Calculated properties

When an added S atom (bonded to 3 O at 1.53 to 1.56 Å; 2.8 Å into the amorphous InGaZnO4 from the interface) at an O vacancy with added S (charge +6; 2.8 Å into the amorphous InGaZnO4 from the interface) in a stack of amorphous SiO2 on an amorphous InGaZnO4 substrate is calculated with HSE06 (remark: one small model of the interface; includes a wider rearrangement of the stack; an unsure alignment; atoms move off their sites; the passivant doesn't stay bonded at the defect), the q_S (IAO, ground state) is 1.71 e.
We ran r2SCAN-D4//ωB97X-D3(BJ) on the gas-phase dissociation Ti(SiH3)(NMe2)3 → Ti(NMe2)3 + SiH3 (remark: not checked against measurements) and found that its energy required to break the bond at T = 0 K is 2.46 eV.
We ran HSE06 ΔSCF on an N atom (bonded to 4 Ga at 1.88 to 2.10 Å; 2.5 Å from the defect's centre; 3.6 Å into the GaN from the interface at the Ga face (0001) of GaN) at a Ga vacancy (charge -3; 6.1 Å into the GaN from the interface at the Ga face (0001) of GaN) in a stack of Al2O3/GaN(0001) interface (remark: atoms' shifts narrowly missed their lab check; one small model of the interface; the glass has partly ordered; not converged with the cell's size) and found that its ΔBE (N 1s, same atom, with defect minus without) is -1.68 eV.
We ran rev-vdW-DF2 on the band of the rock of CH3 bonded to N (mixed with the antisymmetric N-C stretch of CH3 bonded to N; the 4th highest in wavenumber of 4 such; one mode per cell) at the reacting site after the step N-H* + SiMe3(NMe2) → N-SiMe2(NMe2)* + CH4 on β-Si3N4(0001) with 6.0 NH2 and 6.0 NH per nm² (1.5 nm² cell) (remark: such values missed their lab check in r2SCAN+rVV10; the product may have lower forms) and found that its band position (harmonic approximation) is 1046 cm-1.
When yttrium at the osmium position in OsAl (space group Pm-3m) is calculated with r2SCAN (remark: not checked against measurements), the heat of solution of yttrium (references: bulk Y and bulk Os) is 1.48 eV.
When an In atom (bonded to 6 O; 3.59 Å from the defect) at an O vacancy (charge 0; the missing O was bonded to 2 In, 1 Ga and 1 Zn; nearest metals Ga at 1.4 Å, In at 2.0 Å, In at 2.2 Å, Zn at 2.6 Å and Ga at 3.2 Å) in amorphous In-Ga-Zn oxide (In:Ga:Zn = 3:1:1) is calculated with r2SCAN (remark: such values missed their lab check, which had only other elements; a learned potential made the glass; it may ionize in a larger cell), the C_Q(¹¹⁵In) is 270 MHz and the electric field gradient asymmetry parameter is 0.89.
We ran harmonic transition-state theory on RPBE//rev-vdW-DF2 on the reaction H2O* + O* → 2 OH* on Rh(111) precovered with 11.9 O per nm² (slab cell with a surface area of 1.01 nm²) (remark: the layer rearranges into a higher form than its reference, and a lower one may exist) and found that its log10 of the forward rate constant in s⁻¹ at 200 °C, per site at unit coverages is 3.9, its log10 of the forward rate constant in s⁻¹ at 300 °C, per site at unit coverages is 5.3, its log10 of the forward rate constant in s⁻¹ at 400 °C, per site at unit coverages is 6.3 and its log10(k_rev/s⁻¹) at 300 °C, per site at unit coverages is 12.7.
We ran r2SCAN on an O atom (bonded to 1 In, 1 Ga and 1 Zn; to 2 In and 1 Zn without the defect; 3.59 Å from the defect) at an O vacancy holding one H (charge -1; as H on metal; the missing O was bonded to 3 In and 1 Zn; nearest metals Zn at 2.1 Å, In at 2.3 Å, In at 2.5 Å, In at 2.5 Å and In at 2.8 Å) in amorphous InGaZnO4 of low density (5.53 g/cm³) (remark: such values missed their lab check; a learned potential made the glass; it may ionize in a larger cell; metals trap two of the electrons, and in HSE06 such forms are almost never as stable as charge +1) and found that its C_Q (e²qQ/h) of ¹⁷O is 3.46 MHz and its electric field gradient asymmetry parameter is 0.71.
When the gas-phase ion-pair formation e⁻ + NiMe2(cod) → NiMe2⁻ + cod⁺ + e⁻ (cod: 1,5-cyclooctadiene) is calculated with r2SCAN-D4//ωB97X-D3(BJ) (remark: not checked against measurements), the thermodynamic threshold energy at 0 K is 8.96 eV.
We ran DD-PBE0 on r2SCAN geometries on an Rh atom dissolved interstitially in amorphous Nb2O5 (total cell charge 0, mean over cells of the lowest-energy site) (remark: not checked against measurements; a learned potential made the glass; an electronic state is unsure; the glass settled further in some cells) and found that its solution energy (atomic Rh reference) is -2.75 eV.
When the etch step (*Ge)SiH2(OH) + H2O(g) → *GeH + SiH2(OH)2(g) (H2O breaking the last Si-Ge back bond) on Ge(111) with a single hydrogen atom chemisorbed on each first-layer germanium atom (A_cell = 1.25 nm²) is calculated with HSE06-D3(BJ)//r2SCAN+rVV10 with a CCSD(T) cluster correction (remark: not checked against measurements), the initial-state adsorption energy Ead (negative for binding) is -0.33 eV, the ΔE_rxn with reactants and products at infinite separation is -0.62 eV, the energy of the adsorbed products relative to the separated reactants is -0.89 eV and the energy required to desorb the volatile reaction product is 0.27 eV.
When an aluminum vacancy next to hafnium at the aluminum position in alpha-Al2O3 (space group R-3c) (charge 0, spin 1, about C1 symmetry, nucleus: Al with 6 O at 1.84 to 1.99 Å, 3.38 Å from the atom with the most spin) is calculated with PBEsol on HSE06 geometries (remark: the isotropic part lacks core polarization), the isotropic ²⁷Al HFCC is -8.37 MHz and the b(²⁷Al) = (A∥ − A_iso)/2 is 0.41 MHz.
We ran HSE06 on magnesium at the titanium position next to magnesium at the titanium position in rutile TiO2 (space group P4_2/mnm) (charge -1, spin 1/2, about C1 symmetry, nucleus: Ti with 6 O at 1.73 to 2.14 Å, 3.98 Å from the atom with the most spin) (remark: this charge is never the stable one) and found that its isotropic HFCC of titanium-47 is -0.85 MHz, its axial component of the ⁴⁷Ti hyperfine tensor, (A∥ − a_iso)/2 is -0.24 MHz, its nuclear quadrupole coupling constant CQ of ⁴⁷Ti is -31.2 MHz, its asymmetry parameter η is 0.72, its net spin within the atom's Voronoi cell is 0.000 electrons and its atomic p spin population ρp (PAW sphere) is 0.001 electrons.
We ran r2SCAN on antimony at the zinc position in wurtzite ZnO (space group P6_3mc) (charge state +2, 1 unpaired electron) and found that its distance of the antimony atom from its nominal lattice position is 0.03 Å.
We ran r2SCAN on lanthanum diffusion via vacancies in CuAl2 (space group I4/mcm) (substitutional on the Al site, paired with V_Al) (remark: this method missed its lab check; an upper bound) and found that its diffusion activation energy at constant vacancy concentration is 0.60 eV.
When technetium at the aluminum position in wurtzite AlN (μ_tot(q = 0) = 4 μB, μ_tot(q = -1) = 5 μB, q = 0 in a metastable atomic configuration) is calculated with HSE06, the mass-weighted displacement ΔQ between charge states 0 and -1 is 2.04 amu^½ Å and the maximum displacement of any atom between the q = 0 and q = -1 geometries is 0.26 Å.